First-principles data

At the r2SCANh level, beta-VTeO4 shows an E_form of -1.89 eV atom⁻¹. According to DFT-HSE06, Pd3BrCl5 (space group Cm) has a theoretical lowest direct bandgap of 2.31 eV. According to PBEsol+U+V, CoMnIn2O6 (space group P2_1/c) (element: Mn) has a mean linear-response U of 7.57 eV, a mean linear-response V (metal–ligand) of 1.05 eV and a fraction of d character at the top of the valence band in PBEsol+U+V of 11 %. According to r2SCAN+rVV10, Bi2NpO6Cl (space group P-3m1) has a V/N of 23.1 Å³/atom. At the PBE force theorem, Monte Carlo level, FePdCu (space group Imm2) (transition: Curie) shows a Curie temperature from the magnetic force theorem of 939 K. According to r2SCAN+U, Hg2FeWO6 (space group P-1) has an E_form of -1.36 eV atom⁻¹. At the r2SCAN+D4 level, ScAsO3 (space group R3m) shows a net magnetic moment μ of 0.00 μB per atom. In experiments on MnPdSb (F-43m), the ordered moment is 3.95 μB (half-Heusler, for Mn, spin moment only, XMCD sum rules) and the saturation moment per atom is 1.32 μB (C1b). At the DFT-r2SCAN level, half-Heusler MnPdSb (space group F-43m) shows a largest atomic magnetic moment of 4.13 μB, a spontaneous magnetization of 0.78 T, an unsigned degree of spin polarisation at EF of 29 % and an energy change from FM to the most stable non-FM ordering of 58 meV per magnetic atom. At the r2SCAN+rVV10 level, InClF2 (space group P42/mnm) shows a theoretical density of 4.53 g/cc, an energy above the convex hull of competing phases of 5 meV atom⁻¹ and an E_coh of 3.80 eV atom⁻¹. According to DFT-r2SCAN, KNa2Au3Se3 (space group P21/m) has a net magnetic moment μ of 0.00 μB per atom. According to r2SCAN+rVV10, Cu2MoSe4 (space group I-42m) has a V/N of 23.2 Å³/atom. According to DFT-r2SCAN, HfRuAl (space group Pnma) has a theoretical density of 10.14 g/cc, an energy above the convex hull of competing phases of 90 meV atom⁻¹, an E_coh of 6.08 eV atom⁻¹ and a DOS at EF of 0.54 per eV per atom. According to the learned potential PET-OMATPES, at its own relaxed structure and not DFT's, RbCuNiC3N3 (space group Cm) has a volume after relaxation with a machine learning potential of 17.17 Å³/atom, a formation energy from a machine learning potential at its own optimized geometries of 0.106 eV atom⁻¹ and a ΔE_MLIP vs. competing phases (all phases MLIP-relaxed) of 277 meV atom⁻¹. At the DFT-r2SCAN level, BeP2O5F2 (space group I2_13) shows a V/N of 28.4 Å³/atom. At the DFT-r2SCAN level, Ti3PbH3 (space group Pm-3n) shows a net magnetic moment μ of 0.00 μB per atom. At the DFT-HSE06 level, BaBiO2Br (space group C2/m) shows a theoretical lowest direct bandgap of 4.53 eV.